| Compound | Case | Theory | Remark | Result |
|---|---|---|---|---|
| amorphous SiO2 with 4.1 OH per nm² | band of the bend of OH bonded to Si (the highest in wavenumber of 3 such; one mode per cell) at the reacting site before the step O-H* + SiMe3(OMe) → O-SiMe2(OMe)* + CH4, 1.5 nm² cell | PBEsol | not checked against measurements; one small patch, and a learned potential made the glass; rough, from few k-points | integrated IR absorption intensity per cell, summed over both in-plane polarisations 210 km/mol |
| hydrogen-terminated germanium (111) with one hydrogen atom on every surface atom | band of the skeletal bend at Hf bonded to Ge and three N (mixed with the skeletal bend at N bonded to two C and Hf; torsion of CH3 bonded to N; one mode per cell) at the reacting site after the step Ge-H* + Hf(NMe2)4 → Ge-Hf(NMe2)3* + HNMe2, cell area 1.2 nm² | rev-vdW-DF2 | not checked against measurements; the product may have lower forms | surface-normal component of the infrared intensity per cell 7.4 km/mol |
| amorphous InGaZnO4 surface with 6.9 OH groups per nm² | band of the torsion of OH bonded to Ga (one mode per cell) at the reacting site after the step O-HfCl3* + H2O → O-HfCl2(OH)* + HCl (earlier: HfCl4 binds at O-H and loses Cl as HCl), cell area 1.2 nm² | PBEsol | not checked against measurements; one small patch, and a learned potential made the glass; other bonds also changed, which the equation doesn't show; the product may have lower forms; rough, from few k-points | integrated IR absorption intensity per cell, summed over both in-plane polarisations 23 km/mol |
| hydroxylated monoclinic HfO2(-111), with 2.3 terminal OH and 2.3 bridging OH per nm² | band of the symmetric C-H stretch of CH3 bonded to C (2 modes per cell) at the reacting site after the step O-H* + GaEt3 → O-GaEt2* + C2H6, 1.3 nm² cell | PBEsol | not checked against measurements; the product may have lower forms; rough, from few k-points | integrated IR absorption intensity per cell, summed over both in-plane polarisations 120 km/mol |
| Si0.5Ge0.5(001) slab with 2×1 reconstruction and H passivation of the remaining surface sites | band of the rock of GeH3 bonded to Si (mixed with the motion of the slab's own bonds; 4 modes per cell) at the reacting site after the step Ge2H6(g) → GeH3* + GeH3* (at the two atoms of one dimer (bare Si and bare Si)), cell area 2.5 nm² | rev-vdW-DF2 | not checked against measurements; the product may have lower forms | surface-normal component of the infrared intensity per cell 0.9 km/mol |
| (0001)-oriented β-Si3N4 with 6.0 NH2 and 6.0 NH surface species per nm² | band of the N-H stretch of weakly hydrogen-bonded NH bonded to Ru and Si (one mode per cell) at the reacting site after the step N-H* + RuCp2 → N-Ru(C5H5)* + CpH, cell area 1.5 nm² | r²SCAN+rVV10 | not checked against measurements; the product may have lower forms | surface-normal component of the infrared intensity per cell 2.9 km/mol |
| pristine Ru(0001) slab | band of the Si-C stretch of CH3 bonded to Si (mixed with the rock of CH3 bonded to Si; the higher in wavenumber of 2 such; one mode per cell) at the reacting site after the step SiMe3* → SiMe2* + Me* (earlier: SiMe3(NMe2) dissociates at its bond to NMe2), cell area 1.0 nm² | rev-vdW-DF2 | not checked against measurements; the product may have lower forms | surface-normal component of the infrared intensity per cell 2.4 km/mol |
| otherwise H-covered Si(110) | band of the symmetric Si-H stretch of SiH3 bonded to Ge (one mode per cell) at the reacting site after the step Si2H6(g) → SiH3* + SiH3* (at two bonded surface atoms (bare Si and bare Ge)), 1.3 nm² cell | r²SCAN+rVV10 | not checked against measurements; the product may have lower forms | surface-normal component of the infrared intensity per cell 34 km/mol |